r2SCAN predicts that monoclinic Cs₃Rb₄Ba₂Ni (C2/m) has a formation energy of 0.04 eV per atom.
r2SCAN gives hexagonal AgNbS₂ (P6₃/mmc) a formation energy of -0.86 eV per atom.
r2SCAN predicts that tetragonal CaPd₂P₂ (I4/mmm) has a shear elastic modulus of 51 GPa and an E-modulus of 135 GPa.
r2SCAN gives cubic MnOs (Pm-3m) (no spin) a ρ of 16.34 g/cm3, a cohesive energy of the solid of 5.08 eV per atom and a density of states at the Fermi level of 1.85 per eV per atom.